{"formula": "a shorted capacitor of polar (Pca21) Hf0.5Zr0.5O2 (111) between Ir(111) electrodes", "case": "6 cation planes thick, ordered alloy, fcc Ir strained to fit the film, abrupt single-domain model, polarization counted from cubic fluorite, with 1/2 O removed and 1/2 N added for each outermost cation at its top interface, polarized away from the top interface", "xc": "r2SCAN+rVV10", "remark": "not checked against measurements", "out-of-plane polarization in the film's middle as a share of the bulk's [%]": 106}
{"formula": "short-circuited W(110)/ZrO2(001)/W(110) capacitor with a polar Pca2_1 film", "case": "8 cation planes thick, bcc W strained to fit the film, abrupt single-domain model, polarization counted from cubic fluorite, with 1/2 F added for each outermost cation at its top interface, polarized toward the top interface", "xc": "r2SCAN+rVV10", "remark": "not checked against measurements", "out-of-plane polarization in the film's middle as a share of the bulk's [%]": 102}
{"formula": "a shorted capacitor of polar (Pca21) Hf0.5Zr0.5O2 (111) between Ru(0001) electrodes", "case": "6 cation planes thick, ordered alloy, hcp Ru strained to fit the film, abrupt single-domain model, polarization counted from cubic fluorite, with Mg in place of all the outermost cations and 1 O removed for each outermost cation at its top interface, polarized toward the top interface", "xc": "r2SCAN+rVV10", "remark": "not checked against measurements", "out-of-plane polarization in the film's middle as a share of the bulk's [%]": 108}